Simulation summary

According to r2SCAN+rVV10, the ligand transfer F* + BBr3 → Br* + BFBr2, which hands Br to the added Al atom (originally bonded to 5 F) on α-AlF3(01-12) carrying one AlF3 adspecies (1.92 nm² cell) (remark: not checked against measurements) has a relative energy of the most stable bound configuration found, referenced to the separated reactants of -1.55 eV and a ΔE (most strongly bound state found → separated products) of 1.21 eV.
At the HSE06-D3(BJ)//r2SCAN+rVV10 level, the ligand transfer F* + SiHCl(CH3)2 → Cl* + SiHF(CH3)2, which hands Cl to the added Zn atom (originally bonded to 5 F) on ZnF2(110) carrying one additional ZnF2 formula unit (1.65 nm² cell) (remark: not checked against measurements) shows a relative energy of the most stable bound configuration found, referenced to the separated reactants of -1.74 eV.
According to HSE06-D3(BJ)//r2SCAN+rVV10, the ligand transfer F* + HCl → Cl* + HF, which hands Cl to a top Ca atom (originally bonded to 7 F) on CaF2(111) slab (1.52 nm² cell) (remark: not checked against measurements) has a relative energy of the most stable bound configuration found, referenced to the separated reactants of -1.01 eV and a ΔE (most strongly bound state found → separated products) of 0.68 eV.
At the ωB97M-V//r2SCAN+rVV10 level, the ligand transfer F* + AlCl(CH3)2 → Cl* + AlF(CH3)2, which hands Cl to a top Ga atom (originally bonded to 3 F and 2 O; already with 1 Cl in place of as many F) on fluorinated β-Ga2O3(010) with 11.6×10¹⁴ F/cm² (1.37 nm² cell) (remark: not checked against measurements; the surface is metastable, as it has a lower form) shows a relative energy of the most stable bound configuration found, referenced to the separated reactants of -2.92 eV.